We ran PET-OMAD-S (machine-learned potential) on a germanium-on-silicon substitution (GeSi) in tetragonal Re$_{4}$YSi$_{2}$ (#136) (1 in 8) and found that its substitution energy is 0.81 eV.
We ran r²SCAN+D3(BJ) on a phosphorus-on-selenium substitution (PSe) (next to 2 Hf and 1 Ti) in monoclinic TiHf$_{3}$S$_{5}$Se$_{3}$ (#8) (1 in 9) (remark: doubtful) and found that its substitution energy is 2.18 eV.
When an antimony-on-lithium substitution (SbLi) in antifluorite Li$_{2}$O (1 in 16) is calculated with LDA (remark: doubtful: it includes the strain energy of another functional's geometry), the substitution energy is 6.09 eV.
When a phosphorus-on-oxygen substitution (PO) (next to 2 Ni) in cubic Ni$_{2}$Y$_{2}$O$_{7}$ (#227) (1 in 28) is calculated with r²SCAN+rVV10, the substitution energy is 1.16 eV.
When W substituting for Ta in Bi3TaO7 (C2221) (1 in 4) is calculated with PBEsol, the substitution energy is 3.31 eV.
When In substituting for Au in A15 Zr3Au (Pm-3n) (1 in 8) is calculated with PET-MAD-S 1.6 (machine-learned potential), the substitution energy is 0.39 eV.
We ran MS1 on Ga substituting for Sn in SnSi3CGe3 (R3m) (1 in 4) (remark: doubtful: it includes the strain energy of another functional's geometry) and found that its substitution energy is 0.25 eV.
When a cadmium-on-tin substitution (CdSn) in 1T-SnS$_{2}$ (1 in 9) is calculated with r²SCAN+rVV10, the substitution energy is 2.12 eV.